With HSE06 (partly with r2SCAN force constants) + T-matrix and Boltzmann transport, we obtain for a W-for-C substitution (W(C)) in 4H-carborundum (4H polytype, hexagonal (h) C site, charge +3, 1 unpaired electron, W relaxed off the site, like an interstitial beside a vacancy, no free-carrier scattering, averaged over directions) (remark: the same calculation in r2SCAN missed its lab check on dopants that give free carriers; the defect's scattering is probably a little low; leaves out scattering by the defect's spin or reorientation; from a small supercell, whose images affect the defect strongly) a lattice thermal conductivity at 300 K (1e17 defects/cm³) of 462 W/(m K), a lattice thermal conductivity at 300 K (1e18 defects/cm³) of 403 W/(m K), a lattice thermal conductivity at 300 K (1e19 defects/cm³) of 242 W/(m K) and a lattice thermal conductivity at 300 K (1e20 defects/cm³) of 88.0 W/(m K).